Simulation summary

clean (101̄0) face of GaN, reaction N2H4(g) → N2H3* + H* (dissociative adsorption; N2H3 goes to the Ga atom and H to the N atom) at two top atoms that face each other across a trough (bare Ga and bare N), surface cell area 1.32 nm²
functional: r2SCAN+rVV10
d(N–Ga) at the TS (bond formed): 2.06 Å
d(H–N) at the TS (bond formed): 1.37 Å
R(N-H) in the transition-state geometry, bond broken: 1.28 Å
lower bound on the imaginary vibrational wavenumber of the transition state: 1148 1/cm